DFT results

| compound | method | energy above the binaries [meV per atom] |
|---|---|---|
| GaIn3As4 under +1.3% strain | PBEsol | 13.2 |
| Ga2AsSb under +1.7% strain | PBEsol | 31.5 |
| 0.65 µm Al3GaSb4 region doped to a level of 2 × 10¹⁶ per cm³ | PBEsol | 3.1 |
| AlGaIn2As2Sb2 under −1.2% strain | PBEsol | 75.2 |
| 10 µm of 4H-BP, doped to 3.5e15 cm⁻³ | PBEsol | 2.0 |
| 10 µm of 2H-AlGa3N4, doped to 6e16 cm⁻³ | PBEsol | 4.1 |
| 10-µm-thick 3C-BN drift layer with a doping concentration of 1 × 10¹⁶ cm⁻³ | PBEsol | 0.0 |
| 20 µm of 3C-C, doped to 6e15 cm⁻³ | PBEsol | 0.0 |
| Ga2In2As3P system under study | PBEsol | 36.4 |
| Al3InP4 (thickness 0.6 um, dopant conc. 1E+15 cm-3) | PBEsol | 8.6 |
| GaP (thickness 1.6 um, dopant conc. 1E+15 cm-3) | PBEsol | 0.0 |
| 10-µm-thick 3C-AlN drift layer with a doping concentration of 2 × 10¹⁶ cm⁻³ | PBEsol | 22.7 |